HfCl4 adsorbed on a full inhibitor layer of acetylacetone (enol) (bound by Hacac + OH* → C5H7O2* + H2O; 3.3 per nm²) on amorphous HfO2 film surface with an areal OH density of 6.7/nm² (supercell area of 1.19 nm²) was studied in transition-state theory on r2SCAN+rVV10 (remark: not checked against measurements; one patch of a glass that a learned potential made; the adsorbed precursor has a lower state, perhaps behind a barrier; with estimated vibrations), where its activation energy of non-dissociative desorption at 250 °C (Arrhenius) equals 0.58 eV, its log10(ν_des / s⁻¹) for desorption of the intact molecule at 250 °C equals 18.2, its log10 of the molecular desorption rate constant in s⁻¹ at 150 °C equals 11.3 and its log10 of the molecular desorption rate constant in s⁻¹ at 250 °C equals 12.6.

Within r2SCAN+rVV10, the reaction Mo(MeCp)(CO)2(NO) → Mo(MeCp)(CO)(NO)* + CO (Mo(MeCp)(CO)2(NO) = dicarbonyl(methylcyclopentadienyl)(nitrosyl)molybdenum) at a full inhibitor layer of bis(dimethylamino)dimethylsilane (bound by SiMe2(NMe2)2 + H* → SiC4H12N* + C2H7N; 2.1 per nm²) on amorphous SiO2 film surface with an areal OH density of 4.1/nm² (supercell area of 1.45 nm²) (remark: not checked against measurements; an unconfirmed saddle; one patch of a glass that a learned potential made; the slab has a lower form) is found to have a saddle-point energy relative to the isolated reactants of 1.40 eV, an activation energy from the adsorbed state of 2.16 eV and a ΔETS, inhibited minus uninhibited surface, each at its best site of 0.60 eV.

Within r2SCAN+rVV10, the reaction Ge-H* + SiCl4 → Ge-Cl* + SiHCl3 on Ge(100)-2×1:H, with a single H on every dimer atom (supercell area of 1.28 nm²) is found to have a dTS(Ge–Cl) of the bond formed in the reaction of 2.55 Å, a dTS(Si–H) of the bond formed in the reaction of 1.56 Å, a dTS(Ge–H) of the bond cleaved in the reaction of 1.98 Å, a dTS(Si–Cl) of the bond cleaved in the reaction of 2.21 Å, a lower limit on the imaginary-mode wavenumber at the TS of 122 1/cm and a zero-point energy correction to the transition-state energy relative to the separated reactants of 0.02 eV.

The reaction O-H* + MoO2(acac)2 → O-MoO2(acac)* + Hacac (MoO2(acac)2 = bis(acetylacetonato)dioxomolybdenum) at a full inhibitor layer of aniline (bound by aniline + OH* → C6H6N* + H2O; 4.5 per nm²), less one molecule per cell, on amorphous Al2O3 with 7.2 OH per nm² (1.11 nm² cell) was studied in rev-vdW-DF2//r2SCAN+rVV10 (remark: not checked against measurements; a higher saddle may lie on the way; one patch of a glass that a learned potential made; the slab has a lower form; the top may be a constrained point on the way into the layer), where its saddle-point energy relative to the isolated reactants equals 3.17 eV.

Within transition-state theory on optB88-vdW//r2SCAN+rVV10, the reaction MoCl3(μ-O)* + H2 → MoHCl2(μ-O)* + HCl on Si(100)-(2×1), with one H on each dimer atom, carrying the product of MoOCl4 → MoOCl3* + Cl* (opening one of the surface's Si-Si bonds) (cell footprint 1.18 nm², gas pressure set to 10 Pa) (remark: not checked against measurements; a lower path may exist; other bonds change too; the precursor's own reaction is doubtful) is found to have a log10 of the site-normalised net rate (s⁻¹) at 150 °C, parallel reactions not considered of -9.3, a log10 of the site-normalised net rate (s⁻¹) at 250 °C, parallel reactions not considered of -7.1, a log10 of the site-normalised net rate (s⁻¹) at 350 °C, parallel reactions not considered of -5.6 and a log10 of the site-normalised net rate (s⁻¹) at 450 °C, parallel reactions not considered of -4.5.

The reaction MoH2(C5H5)* + H2 → MoH3* + CpH on amorphous Si3N4 with 4.3 NH2 and 4.3 NH per nm², carrying the product of N-H* + MoCp2H2 → N-MoH2(C5H5)* + CpH (cell footprint 1.16 nm², gas pressure set to 10 Pa) was studied in transition-state theory on ωB97M-V//r2SCAN+rVV10 (remark: not checked against measurements; a lower path may exist; includes a rearrangement of the surface; its edge-sharing tetrahedra may be unusually reactive; one patch of a glass that a learned potential made; the product can fall back, so it assumes a further step that takes 1 s; the slab has a lower form; with estimated vibrations), where its log10 of the site-normalised net rate (s⁻¹) at 150 °C, parallel reactions not considered equals -20.5, its log10 of the site-normalised net rate (s⁻¹) at 250 °C, parallel reactions not considered equals -18.6, its log10 of the site-normalised net rate (s⁻¹) at 350 °C, parallel reactions not considered equals -14.9 and its log10 of the site-normalised net rate (s⁻¹) at 450 °C, parallel reactions not considered equals -12.0.

An inhibitor layer of (dimethylamino)dimethyl(octyl)silane (bound by SiMe2(nOct)(NMe2) → SiC12H28N* + ½ H2) on clean Ru(0001) surface (inhibitor coverage 0.6 nm⁻² (molecules), 1.57 nm² cell) was studied in r2SCAN+rVV10, where its work function φ equals 3.90 eV.

Tricarbonyl(cycloheptatriene)molybdenum adsorbed on a full inhibitor layer of trimethoxy(propyl)silane (bound by Si(nPr)(OMe)3 → SiC5H13O2* + CH3O*; 1.7 per nm²), less one molecule per cell, on clean (100)-oriented TiN surface (supercell area of 1.78 nm²) was studied in rev-vdW-DF2//r2SCAN+rVV10 (remark: not checked against measurements), where its energy change on adsorption of the intact molecule (negative if bound) equals -1.40 eV.

The reaction Mo(cht)(CO)3 → Mo(cht)(CO)2* + CO* (Mo(cht)(CO)3 = tricarbonyl(cycloheptatriene)molybdenum) at a full inhibitor layer of butanal (bound by butanal → C4H7O* + ½ H2; 4.0 per nm²) on clean W(110) surface (supercell area of 1.48 nm²) was studied in rev-vdW-DF2//r2SCAN+rVV10 (remark: not checked against measurements; the inhibitors move aside, over an unknown barrier), where its reaction energy to the adsorbed products, relative to the separated reactants equals 0.05 eV.

The reaction Ta(NMe2)5 → Ta(NMe2)4* + NMe2* (Ta(NMe2)5 = pentakis(dimethylamido)tantalum) at a full inhibitor layer of aniline (bound by aniline → C6H6N* + ½ H2; 3.9 per nm²) on bare cubic-phase TaN(100) with a distortion (cell footprint 1.54 nm², gas pressure set to 10 Pa) was studied in transition-state theory on r2SCAN+rVV10 (remark: not checked against measurements; a structure isn't fully relaxed; from a constrained structure, not a true saddle; its electronic state is in doubt; the ideal slab's distortion is peculiar to this cell; with estimated vibrations), where its Arrhenius activation energy of the reaction from the adsorbed state at 250 °C equals 6.56 eV, its log10(ν / s⁻¹) of the reaction out of the adsorbed state at 250 °C equals 10.2, its common logarithm of the forward reaction rate coefficient (per second, from the adsorbed state) at 250 °C equals -53.0 and its log10 of the fraction of impinging molecules that react at 250 °C equals -66.8.

Hydridodimethylaluminium adsorbed on a full inhibitor layer of aniline (bound by aniline → C6H6N* + ½ H2; 5.4 per nm²), less one molecule per cell, on clean Cu(111) surface (supercell area of 1.48 nm²) was studied in optB88-vdW//r2SCAN+rVV10 (remark: not checked against measurements), where its energy change on adsorption of the intact molecule (negative if bound) equals -0.66 eV.

The reaction Ta(NtBu)(NMe2)3 → Ta(NtBu)(NMe2)2* + NMe2* (Ta(NtBu)(NMe2)3 = (tert-butylimido)tris(dimethylamido)tantalum) at a full inhibitor layer of aniline (bound by aniline → C6H6N* + ½ H2; 2.6 per nm²), less one molecule per cell, on clean Mo(110) surface (cell footprint 1.54 nm², gas pressure set to 10 Pa) was studied in transition-state theory on rev-vdW-DF2//r2SCAN+rVV10 (remark: not checked against measurements; from a constrained structure, not a true saddle; its electronic state is in doubt; the product can fall back, so it assumes a further step that takes 1 s; with estimated vibrations), where its log10 of the site-normalised net rate (s⁻¹) at 150 °C, parallel reactions not considered equals -2.7, its log10 of the site-normalised net rate (s⁻¹) at 250 °C, parallel reactions not considered equals -5.7 and its log10 of the site-normalised net rate (s⁻¹) at 350 °C, parallel reactions not considered equals -7.8.

The reaction Ru(C5H5)* + H2 → RuH* + CpH on amorphous TiO2 (4.1 OH nm⁻²) after the ligand exchange O-H* + RuCp2 → O-Ru(C5H5)* + CpH (supercell area of 1.46 nm²) was studied in optB88-vdW//r2SCAN+rVV10 (remark: not checked against measurements; a higher saddle may lie on the way; includes a rearrangement of the surface; one patch of a glass that a learned potential made; the adsorbed and transition states count from slightly different forms of the surface; the reference surface relaxed to a lower form), where its activation energy from the adsorbed state equals 1.26 eV.

The reaction Hf(MeCp)2Me2 → Hf(MeCp)2Me* + Me* (Hf(MeCp)2Me2 = dimethylbis(methylcyclopentadienyl)hafnium) on native oxide of molybdenum, modeled as amorphous MoO3 with 4.1 OH per nm² (supercell area of 1.46 nm²) was studied in rev-vdW-DF2//r2SCAN+rVV10 (remark: r2SCAN+rVV10 missed its lab check on barriers; from a constrained structure, not a true saddle; one patch of a glass that a learned potential made), where its activation energy from the adsorbed state equals 0.82 eV and its saddle-point energy relative to the isolated reactants equals 0.02 eV.

Within transition-state theory on r2SCAN+rVV10, the reaction Ru(C6H6)* + H2 → Ru(H2)* + C6H6 (with the co-reactant's H-H bond parted) on hydroxylated monoclinic ZrO2(-111), with 4.5 bridging OH per nm², carrying the product of Ru(C6H6)(chd) → Ru(C6H6)* + chd (cell footprint 1.33 nm², gas pressure set to 10 Pa) (remark: not checked against measurements; a lower path may exist; the adsorbed product is no minimum) is found to have a log10 of the site-normalised net rate (s⁻¹) at 150 °C, parallel reactions not considered of -10.7, a log10 of the site-normalised net rate (s⁻¹) at 250 °C, parallel reactions not considered of -7.4, a log10 of the site-normalised net rate (s⁻¹) at 350 °C, parallel reactions not considered of -5.3 and a log10 of the site-normalised net rate (s⁻¹) at 450 °C, parallel reactions not considered of -3.7.

Within transition-state theory on ωB97M-V//r2SCAN+rVV10, the reaction Ru(EtCp)* + H2 → RuH* + EtCpH on amorphous Ta2O5 carrying chemisorbed O-Ru(EtCp)* (from Ru(EtCp)(dmpd) + O-H*, Hdmpd eliminated), 4.7 OH per nm² (cell footprint 1.27 nm², gas pressure set to 10 Pa) (remark: not checked against measurements; a bond of the adsorbed molecule is much longer than in the gas; a structure isn't fully relaxed; from a constrained structure, not a true saddle; one patch of a glass that a learned potential made; the precursor's own reaction is doubtful; the slab has a lower form; with estimated vibrations) is found to have a log10 of the site-normalised net rate (s⁻¹) at 150 °C, parallel reactions not considered of -39.0, a log10 of the site-normalised net rate (s⁻¹) at 250 °C, parallel reactions not considered of -30.1, a log10 of the site-normalised net rate (s⁻¹) at 350 °C, parallel reactions not considered of -24.0 and a log10 of the site-normalised net rate (s⁻¹) at 450 °C, parallel reactions not considered of -19.7.

Within transition-state theory on optB88-vdW//r2SCAN+rVV10, the reaction MoCl5 → MoCl4* + Cl* at a full inhibitor layer of butanal (bound by butanal → C4H7O* + ½ H2; 6.1 per nm²) on bare Co(0001) (1.47 nm² cell, gas at 10 Pa) (remark: not checked against measurements; a product has no bond to the surface, and might desorb; an unconfirmed saddle; the inhibitors move aside, over an unknown barrier; with estimated vibrations) is found to have a log10 of the backward rate constant (s⁻¹) at 400 °C of -3.2.

Within r2SCAN+rVV10, tricarbonyl(trimethylenemethane)ruthenium adsorbed on hydroxylated wurtzite ZnO(0001), with 5.6 bridging OH per nm² (1.08 nm² cell) (remark: a lower, reacted state exists; includes a rearrangement of the surface; the polar slab has an unscreened field) is found to have a supercell dipole moment change due to adsorption, positive when the positive end points to the vacuum of -0.25 e Å and a ZPVE contribution to the adsorption energy of 0.02 eV.

Within rev-vdW-DF2//r2SCAN+rVV10, the reaction Ru(tmm)(CO)3 → C7H5O3Ru* + H* (by C-H scission, and then H2O leaves to the gas; Ru(tmm)(CO)3 = tricarbonyl(trimethylenemethane)ruthenium) at a full inhibitor layer of (dimethylamino)trimethylsilane (bound by SiMe3(NMe2) + H* → SiC3H9* + C2H7N; 2.8 per nm²) on native oxide of Co metal (wurtzite CoO(0001) model, 5.7 bridging OH groups per nm²) (supercell area of 1.40 nm²) (remark: not checked against measurements; this method nearly closes the oxide's gap) is found to have a reaction energy to the adsorbed products, relative to the separated reactants of 2.41 eV and an overall reaction energy, separated reactants to separated products of 3.52 eV.

Within transition-state theory on optB88-vdW//r2SCAN+rVV10, the reaction Hf(NMe2)4 → Hf(NMe2)3* + NMe2* (Hf(NMe2)4 = tetrakis(dimethylamido)hafnium) at a full inhibitor layer of butylphosphonic acid (bound by BuPO3H2 → PC4H10O3* + ½ H2; 4.8 per nm²) on clean Pt(111) surface (cell footprint 1.67 nm², gas pressure set to 10 Pa) (remark: not checked against measurements; a surface atom is drawn up, over an unknown barrier; from a constrained structure, not a true saddle; the inhibitors move aside, over an unknown barrier; with estimated vibrations) is found to have a common logarithm of the forward reaction rate coefficient (per second, from the adsorbed state) at 250 °C of -23.3.

The reaction O-H* + MoCl5 → O-MoCl4* + HCl at a full inhibitor layer of acetic acid (bound by AcOH + OH* → C2H3O2* + H2O; 3.4 per nm²) on a-WO3 surface (4.1 OH nm⁻²) representing the native oxide of tungsten (cell footprint 1.46 nm², gas pressure set to 10 Pa) was studied in transition-state theory on optB88-vdW//r2SCAN+rVV10 (remark: not checked against measurements; a product has no bond to the surface, and might desorb; a surface atom is drawn up, over an unknown barrier; an unconfirmed saddle; may be too low, as electrons probably enter the slab's coarsely sampled conduction band; one patch of a glass that a learned potential made; with estimated vibrations), where its log10 of the backward rate constant (s⁻¹) at 400 °C equals 0.6.

The reaction [C4H9S]* + Ru(EtCp)2 → EtCp* + [C4H9S]Ru(EtCp) (Ru(EtCp)2 = bis(ethylcyclopentadienyl)ruthenium) at a full inhibitor layer of butanethiol (bound by BuSH → C4H9S* + ½ H2; 6.5 per nm²), less one molecule per cell, on clean (110)-oriented NiAl surface (cell footprint 0.92 nm², gas pressure set to 10 Pa) was studied in transition-state theory on r2SCAN+rVV10 (remark: not checked against measurements; a lower path may exist; an inhibitor lifts off the surface, over an unknown barrier; from a constrained structure, not a true saddle; the final products' energy is unknown; the reference layer relaxed to a lower form; with estimated vibrations), where its log10 of the site-normalised net rate (s⁻¹) at 150 °C, parallel reactions not considered equals -67.5, its log10 of the site-normalised net rate (s⁻¹) at 250 °C, parallel reactions not considered equals -54.7 and its log10 of the site-normalised net rate (s⁻¹) at 350 °C, parallel reactions not considered equals -46.0.

Within r2SCAN+rVV10, the reaction Si-H* + HfCp(NMe2)3 → Si-Hf(C5H5)(NMe2)2* + HNMe2 (HfCp(NMe2)3 = (cyclopentadienyl)tris(dimethylamido)hafnium) on (2×1)-reconstructed Si0.5Ge0.5(100) with each dimer atom capped by one H (supercell area of 1.22 nm²) (remark: one random arrangement of the alloy) is found to have a bond distance of the new Hf-Si bond in the final state of 2.81 Å.